Calculated properties

We ran r2SCAN+rVV10 on La₄GePSe₂ in P2/m and found that its g(E_F) is 0.27 per eV per atom.
We ran r2SCAN+rVV10 on VPu₂Tl₃Se₆ in C2/m and found that its g(E_F) is 0.27 per eV per atom.
We ran r²SCAN on Sc3Co2RuSn3 in P-62m and found that its g(E_F) is 0.57 per eV per atom.
We ran r²SCAN on Ga₂Pt₄Ba₃ in C2/m and found that its g(E_F) is 0.40 per eV per atom.